Simulation summary

## low-density amorphous structure of InGaZnO₄ at 5.53 grams per cubic centimetre, O atom (bonded to 3 Ga; 2.94 Å from the defect) at an O vacancy (charge 0; the missing O was bonded to 3 In and 1 Ga; nearest metals In at 1.5 Å, Ga at 1.8 Å, In at 2.6 Å, In at 2.7 Å and Ga at 3.2 Å)
LAK on r2SCAN geometries results
remark: such values missed their lab check; a learned potential made the glass; includes a lasting rearrangement of the glass
¹⁷O quadrupole coupling constant (C_Q): 5.67 MHz